First-principles data

r2SCAN meta-GGA gives V8NH2 [C2/m, No. 12] a volume per atom of 11 Å³/atom. r2SCAN meta-GGA predicts that Eu2CuH6 [I4/mmm, No. 139] has a bulk modulus K of 65 GPa. r2SCAN meta-GGA predicts that the (111) surface of NiZnSb [F-43m] has a r2SCAN Ead(CO) of -1.72 eV. r2SCAN meta-GGA gives Sc4Te2Se [R-3m, No. 166] a bulk modulus K of 66 GPa. r2SCAN meta-GGA gives ordered Hf0.2Zr0.8N [I4/m, No. 87] an E_form of -1.9 eV/atom. r2SCAN meta-GGA gives ZnBe3Se4(110) surface [P-43m, No. 215] a surface energy σ of 0.5 J/m^2. r2SCAN meta-GGA predicts that HoTiGe(001) surface [P4/nmm, No. 129] (remark: on (001), next to Ho) has a H2 dissociated-state energy with the fragments next to each other (r2SCAN meta-GGA) of -0.43 eV. r2SCAN+rVV10 gives K2BeSnTe4 [I-42m, No. 121] a net spin moment of 0.0 Bohr magnetons per atom.